Simulation summary

1. cubic MoMn (space group Fd-3m): r²SCAN magnetic moment 0.0 μ_B/atom
2. rhombohedral LiLuO2 (space group R-3m): DD-RSH-CAM with spin-orbit coupling calculated band gap E_g 7.8 eV
3. K5AgO2S (space group P4/mmm): AFQMC on the volume (with the RPA's size correction) bulk modulus from auxiliary-field quantum Monte Carlo 27 GPa, V_0 (AFQMC) 27.40 Å³/atom, relative AFQMC correction to the equilibrium volume 1.4 %
4. Sc7Zr2S11 (space group C2/m): r2SCAN+rVV10 modulus of rigidity (G) 63 GPa, Young's modulus 154 GPa